First-principles data

As measured, bulk PtGe2 (Pnnm) has a band gap of 0 eV (metallic, no gap). Calculations on PtGe2(3 1 1) (#225) (slab thickness = 9.0 Å) with BLYP yield a calculated band gap of 0.0 eV.

With HSE06, we obtain for a neutral missing Ga atom (V_Ga) (site 2 of 3) in Sr4Ga3Ge (#25) (32-atom cell, chemical potentials of the pure elements) (remark: doubtful: it includes the strain energy of another functional's geometry) a formation energy of 1.3 eV.

Calculations on Au substituting for Cu in Sr2Cu2Zn (C2/m) (1 in 14) with PBEsol yield a substitution energy of -1.3 eV.

With PBEsol, we obtain for Ni3AgSn2Bi(0 1 0) (#8) (slab thickness = 4.2 Å) a work function of 4.5 eV.

With r2SCAN, we obtain for a Ge substitutional on Al (Ge_Al) (site 3 of 3) in Au8Al3 (#167) (site fraction 1/12) a density of states within about 0.4 eV of the Fermi level of 0.204 states/eV per atom.

Calculations on Cd3SSe2(10-10) (#186) (slab thickness = 7.3 Å) with HSE06 yield a calculated band gap of 2.2 eV.

Calculations on a neutral missing Ca atom (V_Ca) (11-fold site) in Ca9In4N (#2) (28-atom cell, chemical potentials of the pure elements) with PBEsol yield a formation energy of 1.8 eV.

With r2SCAN, we obtain for Ga substituting for Hg (site 1 of 2) in MgCd3Hg2Te6 (P1) (1 in 4) a lattice constant a of 4.657 Å, a lattice constant b of 8.022 Å, a lattice constant c of 12.17 Å, a mean distance from the doped site to its 4 nearest neighbours of 2.739 Å and a change in volume per atom of -0.122 %.

Calculations on Nb2Ni3Al (#194) with HSE06 yield a density of states within about 0.4 eV of the Fermi level of 0.885 states/eV per atom.

With N12, we obtain for neutral antisite P on the As sublattice (P_As) (site 3 of 3) in In4PAs3 (#6) (periodic cell with 32 atoms) a calculated gap between filled and empty levels of 0.000 eV.

With PET-OMat-S (machine-learned potential), we obtain for Ir2RhAl8 (#71) a formation energy of -0.7 eV/atom.

Calculations on Ca4IrCu(0 0 1) (#15) (slab thickness = 8.0 Å) with r2SCAN+D3(BJ)-ATM+SOC (remark: doubtful: it includes the strain energy of another functional's geometry) yield a surface energy of 0.8 J/m2.

Calculations on a Cd substitutional on In (Cd_In) (site 1 of 4) in In4NPAs2 (#6) (site fraction 1/16) with r2SCAN yield a calculated gap between filled and empty levels of 0.000 eV.

Calculations on a neutral missing Al atom (V_Al) (next to 5 Al, 4 Rh, 4 Ru and 1 Ta) in TaRu2RhAl2 (#99) (periodic cell with 48 atoms) with PBEsol yield a density of states within about 0.4 eV of the Fermi level of 0.623 states/eV per atom.

With r2SCAN+rVV10, we obtain for TaNiP(0 1 0) (#62) (slab thickness = 3.6 Å) a work function of 4.6 eV.

Calculations on BaCuBiAs (#129) with PBEsol yield a formation energy of -0.6 eV/atom.